Computed values

We ran DD-PBE0 on HSE06 geometries on a copper–aluminum defect pair (Cu(i)–Al(Hf)) in monoclinic HfO2 (charge +1, spin 1/2, about C1 symmetry, nucleus: O with 1 Cu at 1.95 Å and 3 Hf at 2.14 to 2.23 Å, 1.95 Å from the atom with the most spin) and found that its a_iso(¹⁷O) is -38.2 MHz, its uniaxial hyperfine constant b of the oxygen-17 nucleus (A∥ = a + 2b) is -15.5 MHz, its eQV_zz/h at the ¹⁷O nucleus is -3.18 MHz and its atomic spin population (Voronoi partitioning) is 0.085 electrons.

When cobalt substituting for zirconium (Co(Zr)) in monoclinic ZrO2 [P21/c, no. 14] (charge -2, spin 3/2, about C1 symmetry, nucleus: O with 3 Zr at 2.10 to 2.19 Å and 1 Co at 2.32 Å, 2.32 Å from the atom with the most spin) is calculated with r²SCAN on HSE06 geometries (remark: in a test radical the isotropic part was over 25% off the all-electron value), the a_iso(¹⁷O) is -9.63 MHz and the uniaxial hyperfine constant b of the oxygen-17 nucleus (A∥ = a + 2b) is -1.90 MHz.